First-principles data

optB88-vdW//PBE0-D3(BJ) predicts that the gas-phase reaction cyclo[C(CH2CH3)(SiH3)CHCHCHCH] → cyclo[C(CHCH3)CHCHCHCH] + SiH4 (remark: the same calculation in ωB97M-V missed its lab check on main-group barriers) has an enthalpy of activation at 298 K for a single step of 256.9 kJ mol⁻¹.

ωB97M-V//ωB97X-D3(BJ) predicts that the homogeneous gas reaction in which SiH(CH3)3 and SiH2Cl2 swap ligands to yield SiCl(CH3)3 and SiH3Cl (remark: not checked against measurements) has a H(TS) − H(separated reactants) at 298 K on the singlet (S = 0) surface of 142.2 kJ mol⁻¹.

CCSD(T)//PBE0-D3(BJ) predicts that the gas-phase reaction Al(CH3)ClF → AlF + CH3Cl (remark: the same calculation in ωB97M-V missed its lab check on main-group barriers; a large T1 diagnostic; a bond opens before this saddle, over an unknown barrier) has an enthalpy of activation at 298 K for a single step of 436.4 kJ mol⁻¹.

PBE0-D3(BJ)//ωB97X-D3(BJ) gives the gas-phase ligand exchange Cu(dmap)2 + SiH2Cl2 → Cu(dmap)Cl + SiH2ClOCH(CH2N(CH3)2)(CH3) (dmap: 1-dimethylamino-2-propoxide) (remark: not checked against measurements; the saddle lies below the separated products) an activation enthalpy at 298 K relative to the separated reactants on the doublet surface of -50.1 kJ mol⁻¹.

CCSD(T)//PBE0-D3(BJ) predicts that the gas-phase reaction Ta(iBu)F4 → TaHF4 + Me2C=CH2 (remark: not checked against measurements; the saddle lies below the separated products) has a ΔH‡ (298 K), one step of 115.5 kJ mol⁻¹.

ωB97M-V//ωB97X-D3(BJ) predicts that the gas-phase abstraction Co(tmeda)Cl2 + CH3 → Co(tmeda)Cl + CH3Cl (tmeda: tetramethylethylenediamine) (remark: this method missed its lab check on activation energies) has a transition-state enthalpy relative to the separated reactants at 298 K for the triplet pathway of 91.4 kJ mol⁻¹.

optB88-vdW//PBE0-D3(BJ) gives the gas-phase reaction Al(CH3O)I2 → AlHI2 + HCHO (remark: the same calculation in ωB97M-V missed its lab check on main-group barriers; the saddle lies below the separated products) an enthalpy of activation at 298 K for a single step of 167.7 kJ mol⁻¹.

PBE0-D3(BJ) gives the gas-phase reaction AsH2(NMe2) → AsH3 + MeN=CH2 (remark: not checked against measurements) a ΔH‡ (298 K), one step of 324.2 kJ mol⁻¹ and a molar entropy of activation for one step at 298 K and 1 bar of -4 J/(mol K).

ωB97M-V//ωB97X-D3(BJ) predicts that the gas-phase reaction NH3 + SiCl(OSiH3)3 → HCl + Si(NH2)(OSiH3)3 (second reactant: a molecular model of a chloride; surface modeled: silica) (remark: not checked against measurements) has a H(TS) − H(separated reactants) at 298 K on the singlet (S = 0) surface of 30.4 kJ mol⁻¹.

ωB97M-V//ωB97X-D3(BJ) gives the gas-phase protolysis MoOCl4 + (CH3)3CNH2 → MoO((CH3)3CNH)Cl3 + HCl (remark: this method missed its lab check on activation energies) a H(TS) − H(separated reactants) at 298 K on the singlet (S = 0) surface of 22.8 kJ mol⁻¹.

r2SCAN-D4//PBE0-D3(BJ) gives the gas-phase reaction Sr(NEt2)2 → SrH(NEt2) + EtN=CHMe (remark: not checked against measurements; the saddle lies below the separated products) a ΔH‡ (298 K), one step of 85.5 kJ mol⁻¹.

PBE0-D3(BJ)//ωB97M-V gives the gas-phase reaction CH3CH(CH3)NCCH2 → CH3CHCH2 + CH2CNH (remark: the same calculation in ωB97M-V missed its lab check on main-group barriers) an enthalpy of activation at 298 K for a single step of 259.3 kJ mol⁻¹.

PBE0-D3(BJ)//ωB97M-V predicts that the gas-phase reaction Co(tmeda)Cl2 → Co(CH3N(CH2)CH2CH2N(CH3)CH3)Cl + HCl (tmeda: tetramethylethylenediamine) (remark: the same calculation in ωB97M-V missed its lab check on main-group barriers; the saddle lies below the separated products; a bond opens before this saddle, over an unknown barrier) has an enthalpy of activation at 298 K for a single step of 222.2 kJ mol⁻¹.

r2SCAN-D4//PBE0-D3(BJ) gives the gas-phase reaction Ga(iPr)3 → GaH(iPr)2 + propene (remark: the same calculation in ωB97M-V missed its lab check) a ΔH‡ (298 K), one step of 116.5 kJ mol⁻¹.

ωB97M-V//PBE0-D3(BJ) gives the gas-phase reaction Ir(MeCp)(chd) + NH3 → Ir(NH2)(chd) + MeCpH (chd: 1,3-cyclohexadiene) (remark: not checked against measurements; the saddle lies below the separated products; the barrier from the reactants' complex may be much higher) a Δ‡H (one step, 298 K, from separated reactants) of 175.3 kJ mol⁻¹, an apparent Gibbs free energy barrier of the single step at 298 K and 1 bar, relative to infinitely separated reactants of 222 kJ mol⁻¹, an apparent Gibbs free energy barrier of the single step at 500 K and 1 bar, relative to infinitely separated reactants of 255 kJ mol⁻¹ and an apparent Gibbs free energy barrier of the single step at 700 K and 1 bar, relative to infinitely separated reactants of 287 kJ mol⁻¹.

PBE0-D3(BJ)//ωB97X-D3(BJ) gives the gas-phase reaction HfCpCl3 + Si(NH2)(OSiH3)3 → Hf(NH2)CpCl2 + SiCl(OSiH3)3 (second reactant: a molecular model of an amino group on oxide; surface modeled: silicon oxynitride) (remark: not checked against measurements; the saddle lies below the separated products; another of the model's groups binds in the highest saddle, which may lie too low) a H(TS) − H(separated reactants) at 298 K on the singlet (S = 0) surface of 21.5 kJ mol⁻¹.

r2SCAN-D4//PBE0-D3(BJ) predicts that the gas-phase reaction AlH2Cp → AlH + CpH (remark: the same calculation in ωB97M-V missed its lab check on main-group barriers; the saddle lies below the separated products; a bond opens before this saddle, over an unknown barrier) has an enthalpy of activation at 298 K for a single step of 196.4 kJ mol⁻¹.

ωB97M-V//PBE0-D3(BJ) predicts that the gas-phase reaction Ti(C5Me5)(OMe)3 → Ti(C5Me5)H(OMe)2 + HCHO (remark: not checked against measurements) has a ΔH‡ (298 K), one step of 228.2 kJ mol⁻¹, a ΔG^‡ for one step at 298 K, 1 bar of 235 kJ mol⁻¹, a ΔG^‡ for one step at 500 K, 1 bar of 238 kJ mol⁻¹ and a ΔG^‡ for one step at 700 K, 1 bar of 239 kJ mol⁻¹.

ωB97M-V//PBE0-D3(BJ) gives the gas-phase reaction B(OtBu)3 + NH3 → B(NH2)(OtBu)2 + tBuOH (remark: not checked against measurements; the barrier from the reactants' complex may be much higher) a Δ‡H (one step, 298 K, from separated reactants) of 112.2 kJ mol⁻¹, an apparent Gibbs free energy barrier of the single step at 298 K and 1 bar, relative to infinitely separated reactants of 159 kJ mol⁻¹, an apparent Gibbs free energy barrier of the single step at 500 K and 1 bar, relative to infinitely separated reactants of 191 kJ mol⁻¹ and an apparent Gibbs free energy barrier of the single step at 700 K and 1 bar, relative to infinitely separated reactants of 222 kJ mol⁻¹.

r2SCAN-D4//ωB97X-D3(BJ) predicts that the gas-phase protolysis Ni(CH2CHCH2)Cp + CH3OH → Ni(CH2CHCH2)(CH3O) + CpH (remark: the same calculation in ωB97M-V missed its lab check on activation energies; the saddle lies below the separated products) has a H(TS) − H(separated reactants) at 298 K on the singlet (S = 0) surface of 66.3 kJ mol⁻¹.

PW6B95-D3(BJ)//ωB97X-D3(BJ) gives the gas-phase conversion of NbF5 to Nb(SiCl3)F4 via silylation by SiHCl3 with release of HF (remark: not checked against measurements) a H(TS) − H(separated reactants) at 298 K on the singlet (S = 0) surface of 159.2 kJ mol⁻¹.

ωB97M(2)//PBE0-D3(BJ) gives the gas-phase reaction TaO(OiPr)3 → Ta(O)H(OiPr)2 + Me2CO (remark: not checked against measurements; the saddle lies below the separated products) a ΔH‡ (298 K), one step of 182.0 kJ mol⁻¹.

rev-vdW-DF2//PBE0-D3(BJ) gives the gas-phase reaction Si(CH3)3(N(C(CH3)(NCH3))(CH3)) → Si(CH2)(CH3)(N(C(CH3)(NCH3))(CH3)) + CH4 (remark: the same calculation in ωB97M-V missed its lab check on main-group barriers) an enthalpy of activation at 298 K for a single step of 289.4 kJ mol⁻¹.

ωB97M-V//PBE0-D3(BJ) predicts that the gas-phase reaction SnF4 + H2S → SnF3(SH) + HF (remark: not checked against measurements; the barrier from the reactants' complex may be much higher) has a Δ‡H (one step, 298 K, from separated reactants) of 11.4 kJ mol⁻¹, an apparent Gibbs free energy barrier of the single step at 298 K and 1 bar, relative to infinitely separated reactants of 52 kJ mol⁻¹, an apparent Gibbs free energy barrier of the single step at 500 K and 1 bar, relative to infinitely separated reactants of 81 kJ mol⁻¹ and an apparent Gibbs free energy barrier of the single step at 700 K and 1 bar, relative to infinitely separated reactants of 110 kJ mol⁻¹.